First-principles data

| formula | space group | case | theory | remark | result |
|---|---|---|---|---|---|
| O in place of one Mo atom 4.1 Å below the Si-terminated Mo3Si(110) surface | - | O relaxes off the site | BEEF-vdW on rescaled rev-vdW-DF2 geometries | the same calculation in rev-vdW-DF2 missed its lab check on pure metals | substitution energy (O taken from gaseous H2O minus H2, Mo returned to solid Mo) 3.00 eV |
| bare NiSi(010), in the setting Pnma, whose b is the shortest axis | - | surface Ni atom (bonded to 4 Si, and to Cl and Hf of the adsorbate; 0.3 Å above the adsorbate-free surface's top heavy atom) beside intact adsorbed HfCl4, coverage 0.89 per nm² | r2SCAN+rVV10 | the thin slab distorts; the surface is metastable, as it has a lower form | shortest bond length Ni-Si 2.25 Å; longest bond length Ni-Si 2.35 Å; bond length Ni-Cl (to the adsorbate) 2.34 Å; bond length Ni-Hf (to the adsorbate) 3.07 Å |
| single Pd atom on free-standing pristine h-BN monolayer | - | - | HSE06+rVV10 on r2SCAN+rVV10 geometries | not checked against measurements | barrier to pass through the sheet from where it lands 7.57 eV |
| CoSi | P213 | Si vacancy | PBEsol + transition-state theory with r2SCAN vibrations | the same calculation in r2SCAN missed its lab check on diffusion in compounds; the vibrations' electronic state is unsure | log10 of the defect's own diffusion coefficient in cm²/s at 300 °C -10.2 |
| cyclo[CH(SiCl)CHCHCHCH]* dissociation to (Cp)* and SiCl* over the Si-terminated hexagonal MoSi2(10-11) surface | - | - | RPBE//rev-vdW-DF2 | not checked against measurements | reaction energy (each species adsorbed separately) 0.17 eV |
| the reaction Pt(PF3)2* → Pt(PF3)* + PF3* on Si-terminated PtSi(011) (axes b < a < c) | - | - | rev-vdW-DF2 | this method puts whole depositions too far uphill | reaction energy (each species adsorbed separately) 0.64 eV |
| t-HfO2:Mg (P42/nmc) with 3.12% Mg on the cation sublattice and 1.56% charge-compensating V_O on the O sublattice | - | epitaxially strained to the (111) plane of the polar phase at -2% biaxial strain, in its own lowest-energy orientation, single Hf31MgO63 SQS | LDA | the same calculation in r2SCAN+rVV10 missed its lab check; the tetragonal cell is distorted, and is tetragonal only on average | energy relative to the polar Pca21 film 24.6 meV per formula unit |
| 3C-silicon carbide | - | Ag_Si, neutral charge state, spin moment 3 μB, defect density 1×10²⁰ cm⁻³, within the RTA at 300 K | PBEsol (partly with r2SCAN force constants) + T-matrix and Boltzmann transport | the same calculation in r2SCAN missed its lab check; leaves out scattering by the defect's spin or reorientation; may not be converged in the phonon mesh; from a small supercell, whose images affect the defect strongly | phonon frequency (below which 50% of the heat is carried) 3.2 THz; phonon mean free path (below which 50% of the heat is carried) 230 nm |
| gas-phase DEA channel HNiPr2 + e⁻ → CH3CHNHCH(CH3)2⁻ + CH3 | - | parent molecule: diisopropylamine | B2GP-PLYP-D3(BJ)//ωB97X-D3(BJ) | not checked against measurements | thermochemical threshold energy at 0 K 3.76 eV |
| zinc oxide | P63mc, #186 | deformation-type intrinsic stacking fault (I2) on (0001), short-period supercell | PBEsol on r2SCAN geometries | the same calculation in r2SCAN missed its lab check on alloys | fault energy 53.1 mJ/m² |
| ordered In0.125Al0.875N | Cm, #8 | Mn_Al, ordered alloy, 4b site with 4 N nearest neighbors at an average distance of 1.90 Å, chemical potentials set to those of the pure elements | rev-vdW-DF2 with HSE06 band edges | not checked against measurements | formation energy with Fermi level in mid gap 3.33 eV; most stable charge with Fermi level in mid gap 0.00 e |
| 6-layer MoS2 slab with the stacking sequence AbA BcB AbA BcB AbA BcB | - | stacking written from the bottom layer up, anion sites capitalized | rev-vdW-DF2 with spin-orbit coupling | not checked against measurements | mean electrostatic potential at layer 2's atoms minus layer 1's (from the bottom) -51.4 mV; mean electrostatic potential at layer 3's atoms minus layer 2's (from the bottom) 60.6 mV; mean electrostatic potential at layer 4's atoms minus layer 3's (from the bottom) -60.6 mV; mean electrostatic potential at layer 5's atoms minus layer 4's (from the bottom) 60.4 mV; mean electrostatic potential at layer 6's atoms minus layer 5's (from the bottom) -70.4 mV |
| amorphous In-Ga-Zn-O (In:Ga:Zn = 10:1:1) | - | O atom (bonded to 3 In and 1 Zn; 3.34 Å from the defect) at an O vacancy (charge 0; the missing O was bonded to 4 In; nearest metals In at 1.9 Å, In at 2.1 Å, In at 2.3 Å, In at 2.3 Å and In at 3.4 Å) | HSE06 on r2SCAN geometries | such values missed their lab check; a learned potential made the glass | quadrupole coupling C_Q of ¹⁷O 2.51 MHz |
| rutile tin dioxide | P42/mnm, #136 | N_O–Sb_Sn pair, charge 0, atom: O with 1 Sb at 2.03 Å and 2 Sn at 2.10 to 2.11 Å, 2.0 Å from the defect | HSE06 ΔSCF on r2SCAN geometries | such values missed their lab check | core-level O 1s binding-energy shift (relative to the perfect crystal) 0.32 eV |
| free pair of neutral neon and strontium atoms | - | ΔE = E_pair − ΣE_atom, lowest electronic state identified | scalar-relativistic ωB97M-V | not checked against measurements | interaction energy (0.5 Å apart) 803.4 eV; interaction energy (0.6 Å apart) 469.5 eV; interaction energy (0.7 Å apart) 275.8 eV; interaction energy (0.8 Å apart) 166.3 eV; interaction energy (0.9 Å apart) 104.8 eV; interaction energy (1 Å apart) 69.14 eV |
| indium arsenide | - | K_In | r2SCAN+rVV10 | - | Bader charge of the K atom (defect charge 0) 0.75 e |